With HSE06 multiphonon and radiative capture in SRH statistics, we obtain for a film of Ga₂₁In₁₅N₃₆ with mercury impurities (thickness = 400 nm, host doping = 2 × 10¹⁷/cm³) a log₁₀ of the SRH-limited carrier lifetime of -5.71 s.